{"compound": "La₃Ni₄P₄O₂", "space_group": "I4/mmm", "system": "(1013) facet, outermost layer NiP (out of Ni₂P₂O), subsurface NiP (out of Ni₂P₂O), La, NiP (out of Ni₂P₂O), NiP (out of Ni₂P₂O), La, Ni₂P₂ (out of Ni₂P₂O), Ni₂P₂ (out of Ni₂P₂O) and La and, on the other side, outermost layer La, subsurface O (out of Ni₂P₂O), O (out of Ni₂P₂O), La, La, NiPO (out of Ni₂P₂O), NiPO (out of Ni₂P₂O), La, La, NiPO (out of Ni₂P₂O), NiPO (out of Ni₂P₂O) and La", "method": "r2SCAN meta-GGA", "average isotropic surface stress (positive = tensile) [N/m]": 0.7}
{"compound": "Ta₄Zn₃", "space_group": "P6/mmm", "system": "(101̄1) facet, outermost layer half a layer of Zn, subsurface Ta", "method": "r2SCAN meta-GGA", "mean in-plane tensile surface stress [N/m]": 2.7}
{"compound": "ordered In₀.₈₇₅Al₀.₁₂₅P", "space_group": "F4̄3m", "system": "antisite Al on the In sublattice, Wyckoff position 4a at (0, 0, 0), chemical potentials most favourable to the defect", "method": "r2SCAN+rVV10 with HSE06 band edges", "defect formation energy with E_F halfway between the VBM and CBM [eV]": -0.06}
{"compound": "ordered Ge₀.₇₅Si₀.₂₅O₂", "space_group": "P3₂21", "system": "antisite Ge on the Si sublattice, growth conditions giving the lowest defect formation energy", "method": "r2SCAN with HSE06 band edges", "ΔE_f(q = 0) with the Fermi energy at the VBM [eV]": 0.27}
{"compound": "MnVSe₄", "space_group": "P2/m", "method": "r2SCAN+rVV10", "calculated single-layer band gap [eV]": 0.00}
{"compound": "Bi2InS4Cl", "space_group": "C2/m", "system": "(20-3) surface, ending in S over half a plane of Cl, S and Bi", "method": "r2SCAN+rVV10", "calculated band gap at the surface [eV]": 1.93}
{"compound": "CsMgH₃", "space_group": "R3̄m", "system": "Mg-site Ho, on the 6c site with fractional coordinates (0, 0, 0.38)", "method": "r2SCAN with HSE06 band edges", "remark": "further charges may be stable", "unpaired electron count excluding 4f shells at charge +1": 0.00, "unpaired electron count excluding 4f shells at charge 0": 1}
{"compound": "La₆HfO₁₂", "space_group": "R3̄", "system": "single Hf ↔ La site swap, charge: 0", "method": "r2SCAN meta-GGA", "antisite pair formation energy (nearby sites) [eV]": 0.36}
{"compound": "cubic magnesium peroxide", "system": "(100) facet, outermost layer O, subsurface Mg", "method": "r2SCAN meta-GGA", "position of filled surface states above the valence band edge [eV]": 0.24, "mean in-plane tensile surface stress [N/m]": 1.6}
{"compound": "Bi₄MnS₇", "space_group": "C2/m", "system": "(001) facet, outermost layer S, subsurface Bi, from the bulk band edges", "method": "HSE06 hybrid DFT", "electron affinity χ [eV]": 3.77}
{"compound": "Zr3Al4C6", "space_group": "R-3m", "system": "Al migration by the vacancy mechanism, path: the easiest", "method": "r2SCAN on a learned potential's paths", "migration energy barrier [eV]": 1.41}
{"compound": "2H-MoSe2", "space_group": "P63/mmc", "system": "Se on Mo's site", "method": "HSE06 hybrid DFT", "remark": "further charges may be stable", "zero-phonon line (ZPL) for hole capture at q = -1 [eV]": 0.73, "relaxation energy for hole capture in charge state -1 [eV]": 0.04, "PL peak position for radiative hole capture by the -1 charge state [eV]": 0.69, "FWHM at room temperature of the luminescence from hole capture by a centre of charge -1 [eV]": 0.11}